Calculations on Zn impurity in cubic hafnium(IV) carbide (HfC) (space group Fm-3m, #225) (chemical potentials bounded by the elemental phases or spontaneous vacancy formation, competing compounds not considered) with PBEsol on r2SCAN geometries (remark: not checked against measurements) yield an equilibrium activation energy for diffusion by the interstitial mechanism, relative to its most stable site (Hf-rich limit) of 5.74 eV and an equilibrium activation energy for diffusion by the interstitial mechanism, relative to its most stable site (C-rich limit) of 4.53 eV.

Calculations on dissolved Ag in TiSi2 (space group Cmcm) (rich limits set by the pure elements or spontaneous vacancies, ignoring other compounds) with RPBE on r2SCAN geometries (remark: not checked against measurements) yield an equilibrium activation energy for diffusion by the interstitial mechanism, relative to its most stable site (Ti-rich limit) of 5.83 eV and an equilibrium activation energy for diffusion by the interstitial mechanism, relative to its most stable site (Si-rich limit) of 5.14 eV.

Calculations on Mg impurity in hexagonal hafnium diboride (HfB2) (space group P6/mmm, #191) (chemical potentials bounded by the elemental phases or spontaneous vacancy formation, competing compounds not considered) with RPBE on r2SCAN geometries (remark: not checked against measurements; may not be converged with the cell's size; this route is in doubt) yield an equilibrium activation energy for diffusion by the interstitial mechanism, relative to its most stable site (Hf-rich limit) of 11.11 eV and an equilibrium activation energy for diffusion by the interstitial mechanism, relative to its most stable site (B-rich limit) of 14.05 eV.

Calculations on Rh impurity in tetragonal moly disilicide (MoSi2) (space group I4/mmm, #139) (chemical potentials bounded by the elemental phases or spontaneous vacancy formation, competing compounds not considered) with optB86b-vdW on r2SCAN geometries (remark: not checked against measurements; may not be converged with the cell's size; this route is in doubt) yield an equilibrium activation energy for diffusion by the interstitial mechanism, relative to its most stable site (Mo-rich limit) of 5.46 eV and an equilibrium activation energy for diffusion by the interstitial mechanism, relative to its most stable site (Si-rich limit) of 6.84 eV.

Calculations on dissolved Be in TiB2 (space group P6/mmm) (rich limits set by the pure elements or spontaneous vacancies, ignoring other compounds) with r2SCAN (remark: not checked against measurements; may not be converged with the cell's size; this route is in doubt) yield an equilibrium activation energy for diffusion by the interstitial mechanism, relative to its most stable site (Ti-rich limit) of 7.09 eV and an equilibrium activation energy for diffusion by the interstitial mechanism, relative to its most stable site (B-rich limit) of 5.68 eV.

With optB86b-vdW on r2SCAN geometries, we obtain for Ge impurity in orthorhombic iridium monosilicide (IrSi) (space group Pnma, #62) (chemical potentials bounded by the elemental phases or spontaneous vacancy formation, competing compounds not considered) (remark: not checked against measurements; a lower, disordered structure isn't counted; this route is in doubt) an equilibrium activation energy for diffusion by the interstitial mechanism, relative to its most stable site (Ir-rich limit) of 3.87 eV and an equilibrium activation energy for diffusion by the interstitial mechanism, relative to its most stable site (Si-rich limit) of 2.75 eV.

With r2SCAN, we obtain for Sb impurity in cubic hafnium(III) nitride (HfN) (space group Fm-3m, #225) (chemical potentials bounded by the elemental phases or spontaneous vacancy formation, competing compounds not considered) (remark: not checked against measurements) an equilibrium activation energy for diffusion by the interstitial mechanism, relative to its most stable site (Hf-rich limit) of 9.21 eV and an equilibrium activation energy for diffusion by the interstitial mechanism, relative to its most stable site (N-rich limit) of 9.90 eV.